DFT results

Q: What does r²SCAN give for iridium in contact with zinc selenide (001)?
A: The γ_int is 1.86 J/m².

Task: estimate the r²SCAN result for PtSi on InGaAs2(001).
Answer: γ_int 0.776 J/m²

Q: What does r²SCAN give for BaSi₆ in contact with SiGe(001)?
A: The γ_int is 0.0438 J/m².

Q: What does r²SCAN give for C₄₉-TiSi₂ in contact with AlGaAs₂(001)?
A: The γ_int is 0.424 J/m².

Q: What does r²SCAN give for Sr on Ga2AsSb(001)?
A: The γ_int is -2.66 J/m².

Task: estimate the r²SCAN result for Pt on Ga2AsP(001).
Answer: γ_int -1.53 J/m²

Q: What does r²SCAN give for calcium monosilicide in contact with InAlAs₂(001)?
A: The γ_int is -0.372 J/m².

Task: estimate the r²SCAN result for lutetium in contact with cadmium selenide (0001̄).
Answer: γ_int -2.73 J/m²

Task: estimate the r²SCAN result for Ti5Si3 on GaP(001).
Answer: γ_int 0.264 J/m²

Task: estimate the r²SCAN result for erbium monosilicide in contact with silicon(111).
Answer: γ_int 0.928 J/m²

Task: estimate the r²SCAN result for Au on SiGe(001).
Answer: γ_int 0.437 J/m²

Q: What does r²SCAN give for erbium antimonide in contact with Cd₂SeTe(110)?
A: The γ_int is -0.452 J/m².

Q: What does r²SCAN give for Sc₃Si₅ in contact with beryllium telluride (110)?
A: The γ_int is 0.259 J/m².

Task: estimate the r²SCAN result for titanium aluminide in contact with InGaAs₂(110).
Answer: γ_int 0.357 J/m²

Task: estimate the r²SCAN result for Ni2Si on InAs(110).
Answer: γ_int 1.33 J/m²

Task: estimate the r²SCAN result for iridium in contact with indium arsenide (001).
Answer: γ_int 0.914 J/m²

Q: What does r²SCAN give for Cd on Si(111)?
A: The γ_int is 0.781 J/m².

Task: estimate the r²SCAN result for Lu₅Si₃ in contact with silicon(111).
Answer: γ_int 0.755 J/m²

Task: estimate the r²SCAN result for yttrium monosilicide in contact with gallium antimonide (110).
Answer: γ_int -0.00304 J/m²

Q: What does r²SCAN give for Pb on Cd2SeTe(001)?
A: The γ_int is 0.294 J/m².

Task: estimate the r²SCAN result for silver in contact with cadmium selenide (0001).
Answer: γ_int 0.562 J/m²

Q: What does r²SCAN give for vanadium digermanide in contact with silicon(110)?
A: The γ_int is 0.806 J/m².

Task: estimate the r²SCAN result for lutetium in contact with germanium(001).
Answer: γ_int -3.52 J/m²

Q: What does r²SCAN give for AuGa₂ in contact with cadmium selenide (0001̄)?
A: The γ_int is 0.275 J/m².